Computed values

We ran HSE06 on r²SCAN geometries on an In atom (bonded to 6 O at 2.06 to 2.38 Å) in InGaZnO4 (amorphous, quench rate = 270 K/ps) (melt-quench model no. 1, without defects) (remark: such values missed their lab check, which had only other elements; a learned potential made the glass) and found that its quadrupole coupling C_Q of ¹¹⁵In is -199 MHz.

We ran LAK on r²SCAN geometries on an In atom (bonded to 6 O; 3.98 Å from the defect) at an O vacancy (charge 0; the missing O was bonded to 3 In; nearest metals In at 1.9 Å, In at 2.4 Å, In at 3.1 Å, In at 3.7 Å and In at 3.8 Å) in amorphous In2O3 (remark: such values missed their lab check, which had only other elements; a learned potential made the glass; the structure isn't a minimum in HSE06; it may ionize in a larger cell; includes a lasting rearrangement of the glass) and found that its quadrupole coupling C_Q of ¹¹⁵In is -156 MHz.

When an In atom (bonded to 4 O; to 5 O without the defect; 2.67 Å from the defect) at an O vacancy holding one H (charge -1; as H on metal; the missing O was bonded to 4 In; nearest metals In at 1.9 Å, In at 2.4 Å, In at 2.7 Å, In at 2.9 Å and In at 3.5 Å) in In-Ga-Zn oxide (amorphous, 2:1:1 metal atomic ratio) is calculated with HSE06 on r²SCAN geometries (remark: such values missed their lab check, which had only other elements; a learned potential made the glass; it may ionize in a larger cell; metals trap two of the electrons, and in HSE06 such forms are almost never as stable as charge +1), the quadrupole coupling C_Q of ¹¹⁵In is -274 MHz.

When an In atom (bonded to 5 O; 3.27 Å from the defect) at an O vacancy holding two H (charge 0; as two H on metals; the missing O was bonded to 4 In; nearest metals In at 2.2 Å, In at 2.2 Å, In at 2.2 Å, In at 2.3 Å and In at 3.7 Å) in In-Ga-Zn oxide (amorphous, 4:1:1 metal atomic ratio) is calculated with LAK on r²SCAN geometries (remark: such values missed their lab check, which had only other elements; a learned potential made the glass; includes a lasting rearrangement of the glass), the quadrupole coupling C_Q of ¹¹⁵In is 221 MHz.

When an In atom (with a share of the trapped electrons; neighbours O at 2.15, 2.17, 2.20 and 2.34 Å; nearest metal In at 2.85 Å; 2.62 Å from the defect) at interstitial H (charge -1; as a hydroxyl; nearest metals Ga at 2.4 Å, In at 2.6 Å, In at 2.6 Å, In at 2.6 Å and In at 2.9 Å) in In-Ga-Zn oxide (amorphous, 2:2:1 metal atomic ratio) is calculated with LAK on r²SCAN geometries (remark: such values missed their lab check, which had only other elements; a learned potential made the glass; it may ionize in a larger cell; metals trap two of the electrons, and in HSE06 such forms are almost never as stable as charge +1), the quadrupole coupling C_Q of ¹¹⁵In is 147 MHz and the field-gradient asymmetry η is 0.24.

When an In atom (bonded to 6 O; to 5 O without the defect; 2.75 Å from the defect) at an O vacancy holding two H (charge +2; as one H on metal and a hydroxyl; the missing O was bonded to 1 In and 3 Zn; nearest metals Zn at 1.8 Å, In at 2.0 Å, Zn at 2.4 Å, Zn at 2.4 Å and In at 3.6 Å) in In-Ga-Zn oxide (amorphous, 5:1:6 metal atomic ratio) is calculated with LAK on r²SCAN geometries (remark: such values missed their lab check, which had only other elements; a learned potential made the glass; includes a lasting rearrangement of the glass), the quadrupole coupling C_Q of ¹¹⁵In is 111 MHz.

When an In atom (bonded to 5 O; 3.78 Å from the defect) at an O vacancy (charge 0; the missing O was bonded to 3 In; nearest metals In at 1.9 Å, In at 2.0 Å, In at 2.3 Å, In at 3.5 Å and In at 3.8 Å) in amorphous In-Ga-Zn oxide (In:Ga:Zn = 10:1:1) is calculated with LAK on r²SCAN geometries (remark: such values missed their lab check, which had only other elements; a learned potential made the glass; it may ionize in a larger cell), the quadrupole coupling C_Q of ¹¹⁵In is 223 MHz.

When an In atom (bonded to 5 O; 3.61 Å from the defect) at an O vacancy (charge +2; the missing O was bonded to 1 In and 2 Ga; nearest metals Ga at 2.0 Å, In at 2.1 Å, Ga at 2.3 Å, Zn at 2.7 Å and In at 3.4 Å) in amorphous In-Ga-Zn oxide (In:Ga:Zn = 3:1:1) is calculated with r²SCAN (remark: such values missed their lab check, which had only other elements; a learned potential made the glass), the quadrupole coupling C_Q of ¹¹⁵In is -306 MHz and the field-gradient asymmetry η is 0.83.